A15 V3Ga by DFT (r2SCAN) => largest atomic magnetic moment 1.19 Bohr magnetons, saturation magnetisation μ_0M_s 0.00 T, absolute value of the spin polarization at E_F 0.0 %, FM stabilisation energy against the most favourable competing order -24 meV per magnetic atom
orthorhombic VNi6Rh (space group Cmmm) by DFT (r2SCAN) => largest atomic magnetic moment 0.56 Bohr magnetons, saturation magnetisation μ_0M_s 0.31 T, absolute value of the spin polarization at E_F 51 %
MnBr2 (space group P-1) by r²SCAN+rVV10 => largest atomic magnetic moment 4.47 Bohr magnetons, saturation magnetisation μ_0M_s 0.00 T, FM stabilisation energy against the most favourable competing order -28 meV per magnetic atom; vs lab value: MnBr2 (trigonal, P-3m1): ordered moment = 5 μB (for Mn, 1.35 K)
rhombohedral LaNbN3 (space group R-3c) by DFT (r2SCAN) => largest atomic magnetic moment 0.32 Bohr magnetons, saturation magnetisation μ_0M_s 0.17 T, absolute value of the spin polarization at E_F 79 %, FM stabilisation energy against the most favourable competing order 10 meV per magnetic atom
orthorhombic MnCo2H3 (space group Immm) by DFT (r2SCAN) => largest atomic magnetic moment 2.97 Bohr magnetons, saturation magnetisation μ_0M_s 0.00 T, absolute value of the spin polarization at E_F 0.0 %, FM stabilisation energy against the most favourable competing order -5 meV per magnetic atom
orthorhombic ZrNbNi2 (space group Pmma) by DFT (r2SCAN) => largest atomic magnetic moment 0.28 Bohr magnetons, saturation magnetisation μ_0M_s 0.15 T, absolute value of the spin polarization at E_F 15 %, FM stabilisation energy against the most favourable competing order 0.0 meV per magnetic atom
tetragonal OsReO6 (space group P4/mmm) by DFT (r2SCAN) => largest atomic magnetic moment 0.16 Bohr magnetons, saturation magnetisation μ_0M_s 0.00 T, absolute value of the spin polarization at E_F 0.0 %, FM stabilisation energy against the most favourable competing order -4 meV per magnetic atom
monoclinic VPSe3 (space group C2/m) by DFT (r2SCAN) => largest atomic magnetic moment 2.36 Bohr magnetons, saturation magnetisation μ_0M_s 0.00 T, FM stabilisation energy against the most favourable competing order -188 meV per magnetic atom